Computed values

Q: What does HSE06 hybrid DFT give for Mn_Ta in anosovite-type tantalum(V) nitride (on the 8f site with 6 N neighbours at a mean 2.09 Å) (remark: a lower state may be missing; a further charge may be stable; this method missed its lab check)?
A: The lowest stable charge is -2 e.

Task: estimate the RPBE result for a single Hf atom adsorbed on W(211) (remark: the same calculation in r2SCAN+rVV10 missed its lab check on barriers).
Answer: hopping diffusion barrier in the easiest direction 0.565 eV, hopping diffusion barrier in the second easiest direction 2.628 eV and barrier for exchange with a surface atom 2.119 eV

Task: estimate the DFT-LDA result for the 8-formula-unit BaTiO₃ perovskite supercell with 1 Sr substituted for Ba and 1 Zr for Ti (one quasi-random cell, stress-free, space group R3m, pseudocubic axes a ≤ b ≤ c) (remark: not checked against measurements; the cell is polar, so this may be a frozen ferroelectric's response; includes local shifts around the defects).
Answer: ionic polarization from formal charges 18.4 μC/cm²

Task: estimate the PBEsol on HSE06 geometries result for Co_Ge in diamond-cubic germanium (Fd-3m) (at the measured lattice, charge -2, spin 3/2, about Td symmetry, nucleus: Ge with 4 Ge at 2.45 to 2.46 Å, 8.01 Å from the atom with the most spin, mean of 12 alike).
Answer: net spin on the atom (in its Voronoi cell) 0.011 electrons